Computed values

- Mo4Se5Te3 (P3m1): rVV10 (remark: without LO-TO splitting) maximum zone-center phonon frequency (no LO-TO splitting) 321 cm⁻¹
- Ca4Pt2FeNiN2 (#139), +1.6% biaxial strain in the (001) plane: DFT-PBEsol (remark: without LO-TO splitting) maximum zone-center phonon frequency (no LO-TO splitting) 891 cm⁻¹
- CsRbAu2Te2Se4 (#5), +1% uniaxial strain along [100], other dimensions held: DFT-r2SCAN (remark: without LO-TO splitting) maximum zone-center phonon frequency (no LO-TO splitting) 229 cm⁻¹
- LaHCl2 (#160): optB88-vdW (remark: without LO-TO splitting) maximum zone-center phonon frequency (no LO-TO splitting) 1095 cm⁻¹
- Cu5Si (#189), -3% uniaxial strain along [11-20]: PET-MAD-S 1.6 (machine-learned potential) (remark: without LO-TO splitting) maximum zone-center phonon frequency (no LO-TO splitting) 291 cm⁻¹
- MgScIrRh (#216): SevenNet-l3i5 (machine-learned potential) (remark: without LO-TO splitting) maximum zone-center phonon frequency (no LO-TO splitting) 265 cm⁻¹
- Hf2TaVS4Se4 (C2/m): rVV10 (remark: without LO-TO splitting) maximum zone-center phonon frequency (no LO-TO splitting) 320 cm⁻¹
- Pd5Pt (#123): DFT-HSE06 (remark: without LO-TO splitting) maximum zone-center phonon frequency (no LO-TO splitting) 222 cm⁻¹
- Cd2NF (I41/amd): PET-MAD-S 1.6 (machine-learned potential) (remark: without LO-TO splitting) maximum zone-center phonon frequency (no LO-TO splitting) 434 cm⁻¹
- B2 AuMg, +2.25% biaxial strain in the (001) plane, other dimensions held: SOGGA (remark: without LO-TO splitting) maximum zone-center phonon frequency (no LO-TO splitting) 195 cm⁻¹
- HfCuSi2 (P4/nmm), -2.4% biaxial strain in the (001) plane: DFT-r2SCAN (remark: without LO-TO splitting) maximum zone-center phonon frequency (no LO-TO splitting) 374 cm⁻¹
- Lu6AlGaN2 (Fm-3m): DFT-PBEsol (remark: without LO-TO splitting) maximum zone-center phonon frequency (no LO-TO splitting) 476 cm⁻¹
- K2TlCl3 (Immm), +0.5% biaxial strain in the (100) plane: SevenNet-0 (machine-learned potential) (remark: without LO-TO splitting) maximum zone-center phonon frequency (no LO-TO splitting) 131 cm⁻¹
- Ge (C2/m): DFT-PBEsol (remark: without LO-TO splitting) maximum zone-center phonon frequency (no LO-TO splitting) 301 cm⁻¹ [experimental value: Ge (diamond, Fd-3m): highest zone-centre phonon = 300.7 cm⁻¹ (single crystal, 298 K, Raman scattering)]
- Sr2AlAsO6 (#225): DFT-r2SCAN (remark: without LO-TO splitting) maximum zone-center phonon frequency (no LO-TO splitting) 800 cm⁻¹
- BaAuPb3 (#107), on the lattice of BaAuIn3: DFT-PBEsol (remark: without LO-TO splitting) maximum zone-center phonon frequency (no LO-TO splitting) 162 cm⁻¹
- Nb2WMoC4 (#8): PET-OMat-S (machine-learned potential) (remark: without LO-TO splitting) maximum zone-center phonon frequency (no LO-TO splitting) 635 cm⁻¹
- YPdAs (#186): DFT-HSE06 (remark: without LO-TO splitting) maximum zone-center phonon frequency (no LO-TO splitting) 214 cm⁻¹
- ordered Cd0.25Hg0.75O (#6), +2% biaxial strain in the (010) plane: PET-MAD-S 1.6+D3(BJ) (machine-learned potential) (remark: without LO-TO splitting) maximum zone-center phonon frequency (no LO-TO splitting) 571 cm⁻¹
- SrPdCd4 (#216): DFT-PBEsol (remark: without LO-TO splitting) maximum zone-center phonon frequency (no LO-TO splitting) 225 cm⁻¹
- Na2ScAsS4 (#10): DFT-PBEsol (remark: without LO-TO splitting) maximum zone-center phonon frequency (no LO-TO splitting) 321 cm⁻¹
- RbIn4I5 (#87), +0.75% biaxial strain in the (001) plane: PET-OMAD-S (machine-learned potential) (remark: without LO-TO splitting) maximum zone-center phonon frequency (no LO-TO splitting) 115 cm⁻¹
- V2WMo2 (#166): DFT-PBEsol (remark: without LO-TO splitting) maximum zone-center phonon frequency (no LO-TO splitting) 281 cm⁻¹
- Mo2W2Se7S (#8), -0.5% uniaxial strain along [001]: PET-MAD-S 1.6+D3(BJ) (machine-learned potential) (remark: without LO-TO splitting) maximum zone-center phonon frequency (no LO-TO splitting) 399 cm⁻¹